DFT results

We ran r²SCAN on CrPd<sub>6</sub>Te in P4/mmm and found that its average Bader volume of Cr is 10.9 Å³, its average Bader volume of Pd is 16.0 Å³ and its average Bader volume of Te is 18.8 Å³. We ran r2SCAN+rVV10 on C<sub>7</sub>H<sub>6</sub>N<sub>2</sub>O<sub>5</sub> in Cc and found that its average Bader volume of C is 9.2 Å³, its average Bader volume of H is 5.9 Å³, its average Bader volume of O is 15.2 Å³ and its average Bader volume of N is 6.8 Å³. When La6Mg22Al in Fm-3m is calculated with r²SCAN, the average Bader volume of La is 32.6 Å³, the average Bader volume of Mg is 23.0 Å³ and the average Bader volume of Al is 52.3 Å³. We ran r2SCAN+rVV10 on C<sub>2</sub>H<sub>10</sub>N<sub>2</sub>S<sub>4</sub>W in P2<sub>1</sub>2<sub>1</sub>2<sub>1</sub> and found that its average Bader volume of N is 12.4 Å³, its average Bader volume of H is 4.1 Å³, its average Bader volume of W is 15.2 Å³, its average Bader volume of C is 7.9 Å³ and its average Bader volume of S is 34.0 Å³. We ran r²SCAN on Y<sub>5</sub>ZrAs<sub>6</sub> in C2/m and found that its average Bader volume of Y is 15.4 Å³, its average Bader volume of Zr is 15.1 Å³ and its average Bader volume of As is 32.2 Å³. When Sr4In3 in R-3 is calculated with r²SCAN, the average Bader volume of Sr is 23.3 Å³ and the average Bader volume of In is 51.1 Å³. We ran r²SCAN on V4C3S in P63/mmc and found that its average Bader volume of V is 7.9 Å³, its average Bader volume of C is 10.8 Å³ and its average Bader volume of S is 16.5 Å³. When NaLi<sub>2</sub>SbCl<sub>8</sub> in P-1 is calculated with r2SCAN+rVV10, the average Bader volume of Na is 9.5 Å³, the average Bader volume of Li is 3.6 Å³, the average Bader volume of Sb is 12.3 Å³ and the average Bader volume of Cl is 32.8 Å³. When ZrSnO<sub>4</sub> in I4<sub>1</sub>/a is calculated with r²SCAN, the average Bader volume of Zr is 9.8 Å³, the average Bader volume of Sn is 10.4 Å³ and the average Bader volume of O is 12.1 Å³. When C<sub>5</sub>H<sub>5</sub>BF<sub>4</sub>KNO in Pbcm is calculated with r2SCAN+rVV10, the average Bader volume of F is 16.2 Å³. We ran r²SCAN on RbCeON in R3m and found that its average Bader volume of Rb is 24.8 Å³, its average Bader volume of Ce is 16.8 Å³, its average Bader volume of O is 16.4 Å³ and its average Bader volume of N is 17.1 Å³. When Na<sub>3</sub>AsSe<sub>4</sub> in I-43m is calculated with r2SCAN+rVV10, the average Bader volume of Na is 10.1 Å³, the average Bader volume of As is 17.0 Å³ and the average Bader volume of Se is 36.8 Å³. We ran r2SCAN+rVV10 on Sn5Po6 in C2/m and found that its average Bader volume of Sn is 26.7 Å³ and its average Bader volume of Po is 40.4 Å³. When K<sub>2</sub>TlGaF<sub>6</sub> in R-3 is calculated with r²SCAN, the average Bader volume of K is 20.2 Å³, the average Bader volume of Tl is 29.3 Å³, the average Bader volume of Ga is 6.5 Å³ and the average Bader volume of F is 15.9 Å³. We ran r²SCAN on TiPt<sub>5</sub>Be<sub>4</sub> in P4/mmm and found that its average Bader volume of Ti is 9.8 Å³, its average Bader volume of Pt is 20.7 Å³ and its average Bader volume of Be is 1.9 Å³. When Al(OH)2I·2H2O in C2/c is calculated with r2SCAN+rVV10, the average Bader volume of Al is 3.1 Å³, the average Bader volume of O is 16.7 Å³, the average Bader volume of H is 2.4 Å³ and the average Bader volume of I is 55.8 Å³.